Simulation summary

oxygen loss from adsorbed HCOOH (HCOOH* → CHOH* + O*) on the Ir(211) slab carrying 1.6 preadsorbed C5H4Me groups per nm², 1.82 nm² cell by rev-vdW-DF2 (remark: not checked against measurements) -> reaction energy relative to isolated adsorbed species, without coadsorbate interactions -0.67 eV
elementary step CH₃NCH₂CH(CH₃)O* → CH₃CHCH₂NCH₃* + O* on the Al/Cu-terminated θ-CuAl₂(101) surface by r2SCAN+rVV10//rev-vdW-DF2 (remark: not checked against measurements; the surface itself rearranges) -> reaction energy relative to isolated adsorbed species, without coadsorbate interactions -0.78 eV
reaction Hf(N(CH3)2)3Cp(NH)* → Hf(HN(CH3)2)(N(CH3)2)2CpN* on Hf/N-terminated HfN(100) by optB88-vdW//rev-vdW-DF2 (remark: this method puts whole depositions too far uphill) -> reaction energy relative to isolated adsorbed species, without coadsorbate interactions 0.89 eV
α-Al₂O₃ (11̄02) surface without adsorbates, etch step *OH + *OH → *O + H2O(g) (H2O forming from OH and a neighbouring OH; once the site has reacted with 2 HCl), 1.22 nm² cell by HSE06-D3(BJ)//r2SCAN+rVV10 (remark: not checked against measurements; other bonds change too; the initial surface may have a lower form) -> reaction energy (to the separated products, at the best site found) 2.73 eV
dissociation of adsorbed AlH₂(CH₂CHCH₂) into AlH(CH₂CHCH₂)* and H* on Al-terminated Ni₂Al₃(101̄1) by optB88-vdW//rev-vdW-DF2 (remark: this method puts whole depositions too far uphill) -> reaction energy relative to isolated adsorbed species, without coadsorbate interactions -0.28 eV
H-transfer step from adsorbed CH₃CH(CH₃)NCHCHNC(CH₃)CH₃ to the Ni(111) surface, CH₃CH(CH₃)NCHCHNC(CH₃)CH₃* → CH₃CH(CH₃)NCHCNC(CH₃)CH₃* + H* by optB88-vdW//rev-vdW-DF2 (remark: not checked against measurements) -> reaction energy relative to isolated adsorbed species, without coadsorbate interactions -0.17 eV
(101̄0) face of α-quartz SiO₂ carrying 7.6 vicinal silanol groups per nm², etch step (*O)Si(OH)3 + H2O(g) + H2O(g) → *OH + H2O(g) + Si(OH)4(g) (H2O breaking the last Si-O back bond, with a second H2O as the proton's relay; once the site has reacted with 2 H2O), 1.31 nm² cell by r2SCAN+rVV10 (remark: not checked against measurements; other bonds change too) -> ΔE_rxn with reactants and products at infinite separation 0.96 eV, ΔE (separated reactants → adsorbed products) -0.97 eV
the reaction AlH(N(CH3)2)* → Al(N(CH3)2)* + H* on Al-terminated NiAl(100) by rev-vdW-DF2 (remark: this method puts whole depositions too far uphill) -> reaction energy relative to isolated adsorbed species, without coadsorbate interactions -0.10 eV
hydrogenated amorphous silicon, with 10% H (modelled as H12Si108), reaction Si-Si + H2S → Si-SH + H-Si of one molecule with one Si-Si bond, lowest found in a search over such bonds by rev-vdW-DF2 on r2SCAN+rVV10 geometries (remark: the same calculation in r2SCAN+rVV10 missed its lab check on reaction energies; a learned potential made the glass; some cells of the glass have a lower form; includes a settling of the glass itself) -> overall reaction energy from the free gas molecule and guest-free glass to the product (negative if downhill) -1.75 eV
(100) surface of Si₀.₅Ge₀.₅ in the 2×1 reconstruction with one Cl at each end of every dimer, etch step (*Si)GeCl3 + *Si-Cl → *Si-*Si + GeCl4(g), where the two that stay were already bonded before the step (GeCl4 leaving, with a neighbour's Cl; once the site has reacted with 2 HCl), at the Ge that starts bonded to Cl at 2.15, Cl at 2.15, Cl at 2.15 and Si at 2.43 Å, whose 2.43 Å bond breaks, 1.22 nm² cell by HSE06-D3(BJ)//r2SCAN+rVV10 with a ωB97M-V cluster correction (remark: r2SCAN+rVV10 missed its lab check on desorption; includes the strain of a crowded layer; may include the relief of strain in an etched pit; one random arrangement of the alloy) -> reaction energy for infinitely separated products 2.08 eV
the reaction SiHBr2* → SiHBr* + Br* on W(110) by rev-vdW-DF2 (remark: not checked against measurements) -> reaction energy relative to isolated adsorbed species, without coadsorbate interactions -1.10 eV
amorphous Si₄₀O₇₀ cell representing SiOₓ at x = 1.75, reaction Si-O + HBr → Si-Br + H-O of one molecule with one Si-O bond, at one 1.64 Å bond picked for a low product, with the attacked Si bonded to 4 O, and the leaving O to 2 Si at an angle of 128° to the bond by PBE0-D3(BJ) on r2SCAN+rVV10 geometries (remark: the same calculation in r2SCAN+rVV10 missed its lab check on reaction energies; the glass is a bond-switching model) -> overall reaction energy from the free gas molecule and guest-free glass to the product (negative if downhill) -0.49 eV